Calculated properties

O(2×2)/Ru(0001) surface with hcp-site O at 1/4 ML coverage, surface Ru atom (bonded to 9 Ru, and to Cl of the adsorbate; 1.2 Å below the adsorbate-free surface's top heavy atom; one of 3 alike) beside intact adsorbed TiCl4, surface coverage 0.99 nm⁻² by r2SCAN on r2SCAN+rVV10 geometries (remark: partly dissociated, with a bond stretched by over 18%; at best metastable, as a reacted form is lower; a bond of the surface opens) => Bader effective charge of ruthenium in the ground state 0.13 e, Bader charge on core-ionised Ru, counting the hole's positive charge -0.17 e, max–min spread in initial-state Ru 3d5/2 chemical shifts among like atoms 0.30 eV
amorphous In-Ga-Zn oxide (In:Ga:Zn = 1:3:6), In atom (with a share of the trapped electrons; neighbours O at 2.09, 2.29, 2.37 and 2.52 Å; nearest metal Zn at 2.97 Å; 1.81 Å from the defect) at an O vacancy (charge 0; the missing O was bonded to 2 In, 1 Ga and 1 Zn; nearest metals Zn at 1.8 Å, In at 1.8 Å, Ga at 2.3 Å, In at 2.6 Å and Zn at 3.3 Å) by LAK on r2SCAN geometries (remark: such values missed their lab check, which had only other elements; a learned potential made the glass; it may ionize in a larger cell) => ¹¹⁵In NQCC (C_Q) -344 MHz, EFG asymmetry parameter η 0.38
cobalt disilicide, (110) face, CaF2 type, unreconstructed, vicinal of (111), intact Si-Co-Si terrace layer, 2nd lowest-energy edge (PBEsol, midpoint μ), min. CN = 3 at Si, ΔN_Si = +1 per period vs. bulk + terraces by RPBE on rescaled PBEsol geometries (remark: not checked against measurements) => work function Φ 4.82 eV
Mo (110), bare, reaction MoCp2H2 → MoH(C5H5)2* + H* (MoCp2H2 = bis(cyclopentadienyl)dihydridomolybdenum) at a full inhibitor layer of bis(dimethylamino)dimethylsilane (bound by SiMe2(NMe2)2 → SiC6H17N2* + ½ H2; 2.0 per nm²), less one molecule per cell,, lateral cell area: 1.54 nm² by optB88-vdW//r2SCAN+rVV10 (remark: not checked against measurements) => ETS relative to the separated reactants -1.73 eV, activation energy Ea referenced to the adsorbed state 0.31 eV, change in transition-state energy due to the inhibitor (inhibited − uninhibited, most favorable site on each) 1.02 eV, reaction energy to the adsorbed products, relative to the separated reactants -2.45 eV
bare monoclinic HfO2(-111), Cl atom (in Cl3Hf; bonded to Hf) of the adsorbed product of the step HfCl4 → HfCl3* + Cl*, coverage 0.76 per nm² by PBEsol ΔSCF on r2SCAN+rVV10 geometries (remark: not checked against measurements; the product may have lower forms) => Cl 2p3/2 XPS chemical shift referenced to the Cl atom bonded to Hf in the free HfCl4 molecule -1.77 eV
hydroxylated m-ZrO2(-111) at a bridging OH coverage of 4.5 nm⁻², S atom (in C6H5S; bonded to C, and to Zr of the surface; accepting an H bond from O) of reacted PhSH (split into C6H5S (on Zr) and H (on O)), surface coverage 0.75 nm⁻² by PBEsol ΔSCF on r2SCAN+rVV10 geometries (remark: its lab check passed, but had no case like this; other products may be lower) => S 2p3/2 binding energy (referenced to the vacuum level of the adsorbate-free surface, calibrated to one measured line) 166.23 eV
clean NiAl(110), C atom (in C2H6In; bonded to 3 H and In; one of 2 alike) of reacted InMe3 (split into C2H6In (on Al and Ni) and CH3 (on Al and Ni)), surface coverage 1.08 nm⁻² by PBEsol ΔSCF on r2SCAN+rVV10 geometries (remark: its lab check passed, but had no case like this; other products may be lower) => C 1s core-electron binding energy (CEBE) from EF on a scale anchored to one measured line 283.28 eV
extra Ga atom in organosilicate glass (SiCOH) with one methyl group to each Si, EF halfway between the valence and conduction band edges by PBEsol on r2SCAN geometries (remark: not checked against measurements; the glass is a bond-switching model) => thermodynamically stable charge state 1 e